Computed values

formula, space group, case, functional, remark, ΔE_sub [eV]
NpIrSn, "P-62m, #189", "Sb-for-Sn substitution, 1 of 9 replaced", SevenNet-0 (machine-learned potential), -, -0.11
HfZrAg, P4/nmm, "Pb substituting for Ag, 1 in 8", vdW-DF-cx, doubtful: it includes the strain energy of another functional's geometry, 0.04
Cd4GeSe6, Cc, "Ga substituting for Cd (site 2 of 4), 1 in 16", HSE06, doubtful: it includes the strain energy of another functional's geometry, 1.18
HfPtSi, "Pnma, #62", "Zn-for-Pt substitution, 1 of 8 replaced", PBEsol, -, 2.19
Mg3CdZn2O6, "Pmm2, #25", "Hg-for-Zn substitution (site 1 of 2), 1 of 8 replaced", MACE-MPA-0 (machine-learned potential), -, 2.64
MgB4, "Pnma, #62", "Pb-for-B substitution (4-fold site), 1 of 32 replaced", SCAN+rVV10, doubtful: it includes the strain energy of another functional's geometry, 6.22
MgZr4Cu, P4/mmm, "Au substituting for Mg, 1 in 4", HSE06, -, -1.13
MoP, P3m1, "Bi substituting for Mo, 1 in 18", SCAN, doubtful: it includes the strain energy of another functional's geometry, 6.32
Pt3Al, "Pm-3m, #221", "Pb-for-Al substitution, 1 of 8 replaced", PET-MAD-S 1.6 (machine-learned potential), -, 2.56
Ti3Ge, "I4/mmm, #139", "Si-for-Ge substitution, 1 of 9 replaced", r2SCAN, -, -0.09
Cr3Ir, "Pm-3n, #223", "Mo-for-Ir substitution, 1 of 8 replaced", HSE06, doubtful: it includes the strain energy of another functional's geometry, 0.66
Bi3InSe6, Cm, "Ge substituting for Bi (site 1 of 3), 1 in 9", rVV10, -, 0.73
Mn2CoAl3, "P4/mmm, #123", "Ge-for-Al substitution (12-fold site), 1 of 12 replaced", MACE-MPA-0 (machine-learned potential), -, 0.48
ilmenite-type ZnGeO3, R-3, "Te substituting for Ge, 1 in 8", PBEsol, -, 3.69
MnC4N6, "P42/mnm, #136", "O-for-N substitution (next to 1 C), 1 of 24 replaced", HSE06, not the ground state, -0.95
NbTi3O8, "C2/m, #12", "In-for-Ti substitution (site 1 of 2), 1 of 12 replaced", PBEsol, -, 4.14
antiperovskite Y3AlC, -, "Ga-for-Al substitution, 1 of 8 replaced", PET-OMat-S (machine-learned potential), -, -0.30
PdSn5, "Fmmm, #69", "Ga-for-Sn substitution (site 1 of 3), 1 of 20 replaced", PBEsol, -, 0.07
ZrSiO4, I41/amd, "S substituting for O, 1 in 32", HSE06, -, 5.32
β-Ti3Au, Pm-3n, "Cu substituting for Ti, 1 in 24", PBEsol, -, 1.00
TiPt4Se5Te5, "P3m1, #156", "Br-for-Te substitution (site 2 of 5), 1 of 15 replaced", HSE06+D3(BJ), -, 0.67
PbO2, Pnma, "Si substituting for Pb, 1 in 8", r2SCAN, -, -4.23
HfTaNbC3, "P4mm, #99", "Ti-for-Ta substitution (site 2 of 2), 1 of 8 replaced", HSE06, -, -0.70
D022 VPt3, I4/mmm, "Sn substituting for V, 1 in 9", r2SCAN, -, 1.13
CaScAsO, "Pmma, #51", "S-for-O substitution, 1 of 8 replaced", PBEsol, -, 3.56
NbWMoS6, "P3m1, #156", "As-for-S substitution (site 1 of 6), 1 of 24 replaced", mBEEF, doubtful: it includes the strain energy of another functional's geometry, 2.16
HfTi2GeO8, "Immm, #71", "F-for-O substitution (next to 1 Hf and 2 Ti), 1 of 32 replaced", HSE06, -, -0.42
BaAu3Si, P21/m, "Sn substituting for Si, 1 in 6", PET-OMAD-S (machine-learned potential), -, 0.33
Ti3AuN, "Cmcm, #63", "P-for-N substitution, 1 of 6 replaced", PBEsol, -, 2.75
Pd3AuBi2Sb6, "R-3, #148", "Pb-for-Bi substitution, 1 of 8 replaced", r2SCAN, -, 0.06
Ag2CuSbSe4, "I-42m, #121", "Li-for-Ag substitution, 1 of 8 replaced", PET-MAD-S 1.6 (machine-learned potential), -, -2.02
ordered MgZr0.5Ti0.5N2, "P2/m, #10", "Nb-for-Zr substitution, 1 of 4 replaced", PET-MAD-S 1.6+D3(BJ) (machine-learned potential), -, 1.19